| Formula | Space group | System | Method | Remark | Result |
|---|---|---|---|---|---|
| C15 Al$_2$Ca | - | single-crystalline, (110) top surface, I ∥ [1$\bar{1}$0], specularity parameter p = 0 at all surfaces | r²SCAN + a Boltzmann size-effect model | not checked against measurements; its bulk resistivity comes from a calculation that missed its lab check | square-wire resistivity at 295 K (5 nm wide) 25.6 μΩ cm; square-wire resistivity at 295 K (10 nm wide) 18.5 μΩ cm; square-wire resistivity at 295 K (20 nm wide) 14.4 μΩ cm |
| Ru(0001)/amorphous HfO$_2$/Ru(0001) stack | - | Hf atom (bonded to 5 O at 2.09 to 2.15 Å and 2 Ru at 2.86 to 3.27 Å; 2.0 Å from the defect's centre; 2.6 Å into the amorphous HfO2 from the electrode's outer plane) at an O vacancy (2.2 Å into the amorphous HfO2 from the electrode's outer plane) in a stack | DFT (r2SCAN) | one small model of the interface; the stack has a lower, rebuilt form; includes a wider rearrangement of the stack | Bader charge of Hf (ground state) 2.52 e; gain of electrons on the atom with a core hole (in the bands within about 1 eV of the Fermi level) 0.44 |
| otherwise hydrogen-covered silicon (001)-(2×1) surface | - | reaction SiH2CH3* + H* → SiH2* + CH4(g) (elimination from an adsorbed fragment; the group's CH3 leaves with the other site's H) at neighbouring atoms of two dimers in one row (Si-SiH2CH3 and Si-H), surface cell area 2.36 nm² | RPBE//r²SCAN+rVV10 | not checked against measurements | reaction energy (to the separated products, at the best site found) 0.67 eV |
| amorphous InGaZnO4 (cooled at 3 K/ps) | - | Ga atom (bonded to 5 O at 1.80 to 2.15 Å), defect-free, quenched sample 2 | r²SCAN with semicore states | such values missed their lab check; a learned potential made the glass | quadrupole coupling C_Q of ⁷¹Ga 14.0 MHz |
| bare Pt(111) | - | one impact of a neutral 6.8 eV Xe atom, incident at 30° from the normal, on a line that passes 1.27 Å from Pt at the top and 1.59 Å from Pt at the top, slab at 0 K | r²SCAN molecular dynamics | one trajectory, not a mean | greatest depth of the Xe (below the host's highest atom, negative above it) -1.70 Å; closest approach of the projectile to any Pt atom 2.16 Å; greatest recoil energy of any of the slab's Pt atoms 1.93 eV |
| initially bare monoclinic HfO2(-111), after replacing 6.9 O per nm² by 2 Cl each | - | 1.31 nm² cell | rev-vdW-DF2//r²SCAN+rVV10 | a rebuilt layer, which a real surface needn't reach | shift of the vacuum level from the unmodified surface (against the potential deep in the slab) 1.86 eV |
| I atom transfer from adsorbed Al(CH$_3$O)I$_2$ to the Al-terminated Al$_3$Ta(110) surface, leaving Al(CH$_3$O)I* | - | - | harmonic transition-state theory on optB88-vdW//rev-vdW-DF2 | the same calculation in rev-vdW-DF2 missed its lab check on barriers | log10 of the forward rate constant in s⁻¹ (200 °C) 7.8; log10 of the forward rate constant in s⁻¹ (300 °C) 8.6; log10 of the forward rate constant in s⁻¹ (400 °C) 9.2; log10 of the backward rate constant in s⁻¹ (300 °C, per site at unit coverages) 12.3; log10 of the reaction probability per collision from the gas (300 °C) 0.0 |
| F-covered bixbyite In$_2$O$_3$(111) with 3.4 F atoms per nm² | - | ligand transfer F* + HI → I* + HF, which hands I to a top In atom (originally bonded to 3 O and 3 F), surface unit cell of 1.78 nm² | ωB97M-V//r²SCAN+rVV10 | not checked against measurements | adsorption energy before reaction (negative if bound) -0.29 eV; reaction energy (from the separated reactants to the separated products) -0.67 eV; reaction energy (from the separated reactants to the adsorbed products, before desorption) -1.69 eV; desorption energy of the gaseous product 1.02 eV |
| α-cristobalite SiO$_2$(101) surface with 4.9 NH$_2$/nm² | - | band of the antisymmetric C-H stretch of CH3 bonded to Si (6 modes per cell) at the reacting site after the step N-H* + SiMe3(NMe2) → N-SiMe3* + HNMe2, 1.6 nm² supercell | r²SCAN+rVV10 | one of several forms of this termination; the product may have lower forms | mean length of the stretching bonds 1.094 Å; Cartesian force constant between the bond's two atoms (along the bond) 30.0 eV/Å² |
| pristine Cu(111) | - | reaction [C4H9S]* + HfCl4 → Cl* + [C4H9S]HfCl3 at a full inhibitor layer of butanethiol (bound by BuSH → C4H9S* + ½ H2; 6.1 per nm²), A = 1.48 nm², P = 10 Pa | transition-state theory on optB88-vdW//r²SCAN+rVV10 | not checked against measurements; from a constrained structure, not a true saddle; the final products' energy is unknown; with estimated vibrations | log10 of the net rate per site in s⁻¹, ignoring competing reactions (150 °C) -42.2; log10 of the net rate per site in s⁻¹, ignoring competing reactions (250 °C) -34.1; log10 of the net rate per site in s⁻¹, ignoring competing reactions (350 °C) -28.6 |
| C adsorbed on free-standing single-layer 2H-MoTe$_2$ | - | - | r²SCAN+rVV10 | the same atoms are lower as another defect; such values missed their lab check | transition level above valence band (+2/+1) -0.22 eV; transition level below conduction band (+2/+1) 1.40 eV; transition level relative to the vacuum level (+2/+1) -5.30 eV; transition level above valence band (+1/0) 0.40 eV; transition level below conduction band (+1/0) 0.77 eV; transition level relative to the vacuum level (+1/0) -4.67 eV |
| a-InGaZnO (In:Ga:Zn = 3:1:1) | - | Ga atom (bonded to 4 O; 3.14 Å from the defect) at an O vacancy holding one H (charge +1; as H on metal; the missing O was bonded to 2 In and 2 Zn; nearest metals Zn at 1.8 Å, In at 2.2 Å, Zn at 2.6 Å, In at 3.1 Å and Ga at 3.1 Å) | DFT (r2SCAN) | such values missed their lab check; a learned potential made the glass | quadrupole coupling C_Q of ⁷¹Ga 8.8 MHz; field-gradient asymmetry η 0.35 |
| bare Ru(0001) | - | methoxo(methyl)bis(methylcyclopentadienyl)hafnium adsorbed on a full inhibitor layer of aniline (bound by aniline → C6H6N* + ½ H2; 1.9 per nm²), 1.57 nm² cell | transition-state theory on optB88-vdW//r²SCAN+rVV10 | not checked against measurements; with estimated vibrations | Arrhenius activation energy of molecular desorption (250 °C) 1.09 eV; log10 of the rate constant of molecular desorption in s⁻¹ (150 °C) 5.7; log10 of the rate constant of molecular desorption in s⁻¹ (250 °C) 8.2; log10 of the rate constant of molecular desorption in s⁻¹ (350 °C) 9.9 |
| MoBr on Mo(321) | - | - | RPBE//rev-vdW-DF2 | the same calculation in rev-vdW-DF2 missed its lab check; some starts fell apart, so it may be short-lived | formation energy (against Mo(s), HBr(g) and H2(g)) -1.65 eV |
| gaseous MoCl(OH) | - | name: chloro(hydroxo)molybdenum | ωB97X-D3(BJ) | - | Mo-Cl distance 2.286 Å; Mo-O distance 1.892 Å; Cl-Mo-O angle 135 degrees |
| *Ti(N(CH$_3$)$_2$)2Cl$_2$ + *Al(C$_2$H$_5$)$_2$ → *Ti(N(CH$_3$)$_2$)2Cl + *Al(C$_2$H$_5$)$_2$Cl on γ-TiAl(110) (Al-terminated) | - | - | harmonic transition-state theory on r²SCAN+rVV10//rev-vdW-DF2 | the same calculation in rev-vdW-DF2 missed its lab check on barriers; the slab's lower magnetic state isn't used; a reactant or product has no intact minimum | log10 of the backward rate constant in s⁻¹ (300 °C, per site at unit coverages) 7.4 |
| zinc- and vanadium-codoped wurtzite AlN, with 16.7% and 8.33% of cation sites occupied, respectively | - | stress-free, Al$_{36}$Zn$_8$V$_4$N$_{48}$ SQS supercell, one configuration | r²SCAN+rVV10 | this method missed its lab check; the gap is narrow, which makes responses unsure | optical permittivity perpendicular to c 5.23; optical permittivity along c 5.60 |
| NiAl (nickel monoaluminide) | Pm$\bar{3}$m | free-standing [100] nanowire (d = 0.91 nm), Al$_8$Ni$_8$ per period, 16 atoms in total | DFT (r2SCAN) | this method missed its lab check on elements' work functions; magnetic here, unlike the bulk, perhaps spuriously | work function 4.51 eV |
| the reaction CH3N(CH2)NH2* → CH3N(CH)NH2* + H* on Ni(111) | - | - | harmonic transition-state theory on rev-vdW-DF2 | this method missed its lab check on barriers | log10 of the forward rate constant in s⁻¹ (200 °C) 8.2; log10 of the forward rate constant in s⁻¹ (300 °C) 9.0; log10 of the forward rate constant in s⁻¹ (400 °C) 9.7; log10 of the backward rate constant in s⁻¹ (300 °C, per site at unit coverages) 6.2 |
| YAl$_3$N$_4$ | Cm | cobalt interstitial, ordered alloy | G0W0 from r²SCAN + r²SCAN relaxation energies | a lower state may be missing; less sure for a partly filled d or f shell; an unsure finite-size correction; a charge may not be stable; the host's gap may be too narrow; not converged with the cell's size; not checked against measurements | transition level above valence band (+3/+2) 1.17 eV |
| gas-phase reaction Al3H3(CH3)6 → 3 AlH(CH3)2 | - | - | ωB97M(2)//PBE0-D3(BJ) | not checked against measurements | dissociation enthalpy at 298 K 237.5 kJ/mol |
| 4H-silicon carbide | P6$_3$mc | phosphorus-hydrogen pair ($\mathrm{P_{Si}}$–$\mathrm{H_{i}}$), h configuration on the Si sublattice, M(q = +1) = 1 μ_B, M(q = 0) = 0 μ_B, with the q = +1 state metastable | HISS | one charge is never the lowest (negative U); this method missed its lab check | transition level above valence band (+1/0) 0.93 eV; transition level below conduction band (+1/0) 2.75 eV |
| pristine W(110) | - | reaction MoO2Cl2 → MoO2Cl* + Cl* at a full inhibitor layer of butanethiol (bound by BuSH → C4H9* + S* + ½ H2; 2.7 per nm²), less one molecule per cell,, 1.48 nm² surface unit cell | rev-vdW-DF2//r²SCAN+rVV10 | not checked against measurements | reaction energy (from the separated reactants to the adsorbed products) -4.28 eV |
| a-InGaZnO (In:Ga:Zn = 1:3:6) | - | O atom (neighbours Ga at 1.84 Å (which has 4 O), Ga at 1.96 Å (3 O), Zn at 2.08 Å (4 O), Zn at 2.14 Å (5 O); 3.02 Å from the defect) at an O vacancy holding two H (charge 0; as two H on metals; the missing O was bonded to 1 Ga and 3 Zn; nearest metals Zn at 2.0 Å, Zn at 2.1 Å, Ga at 2.6 Å, Zn at 2.8 Å and Zn at 3.3 Å) | LAK on r²SCAN geometries | such values missed their lab check; a learned potential made the glass | quadrupole coupling C_Q of ¹⁷O -3.29 MHz; field-gradient asymmetry η 0.89 |
| Pca2_1 Hf$_{0.5}$Zr$_{0.5}$O$_2$:(Y,Sc) with 6.25% Y and 6.25% Sc on the cation sublattice and 3.12% charge-compensating V_O on the O sublattice | - | zero stress, single Hf$_{14}$Zr$_{14}$Y$_2$Sc$_2$O$_{62}$ SQS, single domain, axis 1 ∥ long axis, axis 3 ∥ P (fluorite reference) | hybrid DFT (HSE06) | not checked against measurements; the polar phase is strongly distorted; functionals disagree widely | piezoelectric constant e33 1.82 C/m² |
| pristine Rh(111) surface | - | reaction Cl* + H* → HCl (ligand's removal by adsorbed hydrogen; following HCl → Cl* + H*), surface cell area 0.99 nm² | transition-state theory on RPBE//r²SCAN+rVV10 | not checked against measurements; its electronic state is in doubt; r2SCAN+rVV10's magnetism here may be an artefact; the products lie above the transition state | log10 of the rate constant of crossing the barrier in s⁻¹ (100 °C) -2.9; log10 of the rate constant of crossing the barrier in s⁻¹ (200 °C) 0.8; log10 of the rate constant of crossing the barrier in s⁻¹ (300 °C) 3.3; log10 of the rate constant of crossing the barrier in s⁻¹ (400 °C) 5.0 |
| wurtzite Al$_{0.75}$Sc$_{0.25}$N alloyed with In at 16.7% of the cation sites | - | stress-free, Al$_{28}$Sc$_{12}$In$_8$N$_{48}$ SQS supercell, one configuration | r²SCAN+rVV10 | - | volume per cation site 24.03 Å³; c/a ratio 1.570; mean internal parameter u 0.3875 |
| adsorption structure of SiF$_2$ on bare, non-hydroxylated α-Al$_2$O$_3$(0001) | - | associative (non-dissociative) adsorption at 0.73 nm⁻² | r²SCAN+rVV10 | partly dissociated, with a bond stretched by over 18%; at best metastable, as a reacted form is lower in r2SCAN+rVV10 | net Bader charge on the adsorbate -0.02 e; vacuum level shift on adsorption 0.24 eV |
| bcc Mo(110)–hcp Ti(0001)–bcc Mo(110) double-interface system (Ti thickness: 4 atomic layers) | - | lowest layer listed first, matched at 15:14:15 surface cells, strain within 0.9%, close-packed rows parallel | DFT (r2SCAN) | an idealized interface | interlayer spacing (between the lower Mo and the Ti) 2.28 Å; shortest Mo-Ti distance (between the lower Mo and the Ti) 2.65 Å |
| Gd-doped polar orthorhombic ZrO$_2$ (Pca2₁) with Gd on 6.25% of cation sites and charge-compensating vacancies on 1.56% of O sites | - | (001) thin film under -3% epitaxial strain, equal biaxial, one Zr$_{30}$Gd$_2$O$_{63}$ SQS supercell, single-domain, Cartesian 1 along the longest lattice vector of the polar cell, 3 along +P with fluorite as the zero of polarization | DFT-PBEsol | not checked against measurements; functionals disagree widely | piezoelectric constant e33 0.37 C/m² |
| rutile magnesium fluoride | P4$_2$/mnm | iron substitutional on magnesium | hybrid DFT (HSE06) | less sure for a partly filled d or f shell; the host's gap may be too narrow; this method missed its lab check | transition level above valence band (+1/0) 4.28 eV; transition level below conduction band (+1/0) 5.18 eV; transition level above valence band (0/-1) 9.14 eV; transition level below conduction band (0/-1) 0.33 eV |
| reaction Rh(acac)* → Rh* + acac* on Al/Rh-terminated RhAl(110) | - | acac: acetylacetonate | r²SCAN+rVV10//rev-vdW-DF2 | the same calculation in rev-vdW-DF2 missed its lab check; an earlier saddle may be higher | activation barrier from the adsorbed reactant 1.20 eV |